DFT results

scalar-relativistic r2SCAN predicts that the bromine–osmium neutral-atom pair in isolation (different orbitals for different spins, lowest state found) has a ⟨S²⟩(R = 0.35 Å) of 0.77, a ⟨S²⟩(R = 0.4 Å) of 0.77, a ⟨S²⟩(R = 0.45 Å) of 0.77, a ⟨S²⟩(R = 0.5 Å) of 0.77, a ⟨S²⟩(R = 0.6 Å) of 0.76 and a ⟨S²⟩(R = 0.7 Å) of 0.76.

scalar-relativistic r2SCAN gives an isolated pair of neutral O and Pb atoms (lowest electronic state found, spin-unrestricted) a ⟨S²⟩(R = 0.5 Å) of 2.01, a ⟨S²⟩(R = 0.6 Å) of 2.01, a ⟨S²⟩(R = 0.7 Å) of 2.01, a ⟨S²⟩(R = 0.8 Å) of 2.01, a ⟨S²⟩(R = 0.9 Å) of 2.01 and a ⟨S²⟩(R = 1 Å) of 2.01.

scalar-relativistic r2SCAN predicts that the strontium–cadmium neutral-atom pair in isolation (different orbitals for different spins, lowest state found) has a ⟨S²⟩(R = 1.3 Å) of 2.02, a ⟨S²⟩(R = 1.4 Å) of 2.01, a ⟨S²⟩(R = 1.5 Å) of 2.01, a ⟨S²⟩(R = 1.6 Å) of 2.01, a ⟨S²⟩(R = 1.8 Å) of 2.01 and a ⟨S²⟩(R = 2 Å) of 2.01.

scalar-relativistic r2SCAN gives the helium–cobalt neutral-atom pair in isolation (different orbitals for different spins, lowest state found) a ⟨S²⟩(R = 0.6 Å) of 0.75, a ⟨S²⟩(R = 0.7 Å) of 0.75, a ⟨S²⟩(R = 0.8 Å) of 0.76, a ⟨S²⟩(R = 0.9 Å) of 0.77, a ⟨S²⟩(R = 1 Å) of 0.83 and a ⟨S²⟩(R = 1.1 Å) of 0.99.

scalar-relativistic r2SCAN gives an isolated pair of neutral Cl and Cd atoms (lowest electronic state found, spin-unrestricted) a ⟨S²⟩(R = 0.25 Å) of 0.75, a ⟨S²⟩(R = 0.3 Å) of 0.76, a ⟨S²⟩(R = 0.35 Å) of 0.76, a ⟨S²⟩(R = 0.4 Å) of 0.75, a ⟨S²⟩(R = 0.5 Å) of 0.76 and a ⟨S²⟩(R = 0.6 Å) of 0.75.

scalar-relativistic r2SCAN gives an isolated pair of neutral B and Kr atoms (lowest electronic state found, spin-unrestricted) a ⟨S²⟩(R = 0.125 Å) of 3.75, a ⟨S²⟩(R = 0.15 Å) of 3.75, a ⟨S²⟩(R = 0.2 Å) of 3.76, a ⟨S²⟩(R = 0.25 Å) of 3.76, a ⟨S²⟩(R = 0.3 Å) of 3.76 and a ⟨S²⟩(R = 0.35 Å) of 3.76.

scalar-relativistic r2SCAN predicts that the carbon–sodium neutral-atom pair in isolation (different orbitals for different spins, lowest state found) has a ⟨S²⟩(R = 1.3 Å) of 0.76, a ⟨S²⟩(R = 1.4 Å) of 3.76, a ⟨S²⟩(R = 1.5 Å) of 3.76, a ⟨S²⟩(R = 1.6 Å) of 3.75, a ⟨S²⟩(R = 1.8 Å) of 3.75 and a ⟨S²⟩(R = 2 Å) of 3.75.

scalar-relativistic r2SCAN gives the zinc–silver neutral-atom pair in isolation (different orbitals for different spins, lowest state found) a ⟨S²⟩(R = 0.3 Å) of 0.75, a ⟨S²⟩(R = 0.35 Å) of 0.75, a ⟨S²⟩(R = 0.4 Å) of 0.75, a ⟨S²⟩(R = 0.45 Å) of 0.77, a ⟨S²⟩(R = 0.5 Å) of 3.76 and a ⟨S²⟩(R = 0.6 Å) of 0.76.

scalar-relativistic r2SCAN gives the palladium–antimony neutral-atom pair in isolation (different orbitals for different spins, lowest state found) a ⟨S²⟩(R = 1.4 Å) of 3.76, a ⟨S²⟩(R = 1.5 Å) of 3.76, a ⟨S²⟩(R = 1.6 Å) of 3.76, a ⟨S²⟩(R = 1.8 Å) of 0.76, a ⟨S²⟩(R = 2 Å) of 0.76 and a ⟨S²⟩(R = 2.2 Å) of 3.76.

scalar-relativistic r2SCAN predicts that the beryllium–selenium neutral-atom pair in isolation (different orbitals for different spins, lowest state found) has a ⟨S²⟩(R = 0.35 Å) of 0.00, a ⟨S²⟩(R = 0.4 Å) of 0.00, a ⟨S²⟩(R = 0.45 Å) of 0.00, a ⟨S²⟩(R = 0.5 Å) of 0.00, a ⟨S²⟩(R = 0.6 Å) of 0.00 and a ⟨S²⟩(R = 0.7 Å) of 0.00.

scalar-relativistic r2SCAN gives an isolated pair of neutral H and Cs atoms (lowest electronic state found, spin-unrestricted) a ⟨S²⟩(R = 0.25 Å) of 0.59, a ⟨S²⟩(R = 0.3 Å) of 2.00, a ⟨S²⟩(R = 0.35 Å) of 2.00, a ⟨S²⟩(R = 0.4 Å) of 2.00, a ⟨S²⟩(R = 0.45 Å) of 0.66 and a ⟨S²⟩(R = 0.5 Å) of 0.27.

scalar-relativistic r2SCAN gives the boron–potassium neutral-atom pair in isolation (different orbitals for different spins, lowest state found) a ⟨S²⟩(R = 0.07 Å) of 12, a ⟨S²⟩(R = 0.1 Å) of 6.00, a ⟨S²⟩(R = 0.125 Å) of 2.01, a ⟨S²⟩(R = 0.15 Å) of 2.00, a ⟨S²⟩(R = 0.2 Å) of 2.00 and a ⟨S²⟩(R = 0.25 Å) of 0.00.

scalar-relativistic r2SCAN predicts that the argon–tellurium neutral-atom pair in isolation (different orbitals for different spins, lowest state found) has a ⟨S²⟩(R = 1.2 Å) of 0.00, a ⟨S²⟩(R = 1.3 Å) of 0.00, a ⟨S²⟩(R = 1.4 Å) of 0.00, a ⟨S²⟩(R = 1.5 Å) of 0.00, a ⟨S²⟩(R = 1.6 Å) of 0.00 and a ⟨S²⟩(R = 1.8 Å) of 0.00.

scalar-relativistic r2SCAN gives an isolated pair of neutral Al and Se atoms (lowest electronic state found, spin-unrestricted) (remark: the basis may hold a barely bound electron too tightly) a ⟨S²⟩(R = 0.6 Å) of 0.76.

scalar-relativistic r2SCAN gives the gallium–palladium neutral-atom pair in isolation (different orbitals for different spins, lowest state found) a ⟨S²⟩(R = 0.3 Å) of 0.75, a ⟨S²⟩(R = 0.35 Å) of 0.76, a ⟨S²⟩(R = 0.4 Å) of 0.76, a ⟨S²⟩(R = 0.45 Å) of 0.76, a ⟨S²⟩(R = 0.5 Å) of 3.75 and a ⟨S²⟩(R = 0.6 Å) of 0.76.

scalar-relativistic r2SCAN predicts that an isolated pair of neutral Si and Bi atoms (lowest electronic state found, spin-unrestricted) has a ⟨S²⟩(R = 0.6 Å) of 0.76, a ⟨S²⟩(R = 0.7 Å) of 0.75, a ⟨S²⟩(R = 0.8 Å) of 0.75, a ⟨S²⟩(R = 0.9 Å) of 0.75, a ⟨S²⟩(R = 1 Å) of 0.75 and a ⟨S²⟩(R = 1.1 Å) of 0.76.

scalar-relativistic r2SCAN gives an isolated pair of neutral Ge and I atoms (lowest electronic state found, spin-unrestricted) a ⟨S²⟩(R = 2.2 Å) of 0.76.

scalar-relativistic r2SCAN predicts that the sodium–nickel neutral-atom pair in isolation (different orbitals for different spins, lowest state found) has a ⟨S²⟩(R = 1.6 Å) of 0.76, a ⟨S²⟩(R = 1.8 Å) of 0.76, a ⟨S²⟩(R = 2 Å) of 0.76 and a ⟨S²⟩(R = 2.2 Å) of 0.77.

scalar-relativistic r2SCAN gives the bromine–krypton neutral-atom pair in isolation (different orbitals for different spins, lowest state found) a ⟨S²⟩(R = 1.3 Å) of 0.75, a ⟨S²⟩(R = 1.4 Å) of 0.75, a ⟨S²⟩(R = 1.5 Å) of 0.75, a ⟨S²⟩(R = 1.6 Å) of 0.75, a ⟨S²⟩(R = 1.8 Å) of 0.75 and a ⟨S²⟩(R = 2 Å) of 0.75.

scalar-relativistic r2SCAN gives an isolated pair of neutral Mg and Ga atoms (lowest electronic state found, spin-unrestricted) a ⟨S²⟩(R = 0.2 Å) of 0.75, a ⟨S²⟩(R = 0.25 Å) of 0.76, a ⟨S²⟩(R = 0.3 Å) of 0.76, a ⟨S²⟩(R = 0.35 Å) of 0.75, a ⟨S²⟩(R = 0.4 Å) of 0.75 and a ⟨S²⟩(R = 0.45 Å) of 0.76.

scalar-relativistic r2SCAN predicts that an isolated pair of neutral Mg and Pd atoms (lowest electronic state found, spin-unrestricted) has a ⟨S²⟩(R = 1.1 Å) of 0.69, a ⟨S²⟩(R = 1.2 Å) of 0.33, a ⟨S²⟩(R = 1.3 Å) of 0.00, a ⟨S²⟩(R = 1.4 Å) of 0.00, a ⟨S²⟩(R = 1.5 Å) of 0.00 and a ⟨S²⟩(R = 1.6 Å) of 0.00.

scalar-relativistic r2SCAN predicts that the titanium–zirconium neutral-atom pair in isolation (different orbitals for different spins, lowest state found) has a ⟨S²⟩(R = 0.6 Å) of 0.00, a ⟨S²⟩(R = 0.7 Å) of 0.00, a ⟨S²⟩(R = 0.8 Å) of 0.00, a ⟨S²⟩(R = 0.9 Å) of 0.00, a ⟨S²⟩(R = 1 Å) of 2.00 and a ⟨S²⟩(R = 1.1 Å) of 2.00.

scalar-relativistic r2SCAN gives the sodium–chlorine neutral-atom pair in isolation (different orbitals for different spins, lowest state found) a ⟨S²⟩(R = 0.4 Å) of 6.00, a ⟨S²⟩(R = 0.45 Å) of 2.01, a ⟨S²⟩(R = 0.5 Å) of 0.00, a ⟨S²⟩(R = 0.6 Å) of 0.00, a ⟨S²⟩(R = 0.7 Å) of 0.00 and a ⟨S²⟩(R = 0.8 Å) of 0.00.

scalar-relativistic r2SCAN predicts that the boron–bismuth neutral-atom pair in isolation (different orbitals for different spins, lowest state found) has a ⟨S²⟩(R = 0.5 Å) of 0.00, a ⟨S²⟩(R = 0.6 Å) of 0.00, a ⟨S²⟩(R = 0.7 Å) of 0.00, a ⟨S²⟩(R = 0.8 Å) of 0.00, a ⟨S²⟩(R = 0.9 Å) of 0.00 and a ⟨S²⟩(R = 1 Å) of 0.00.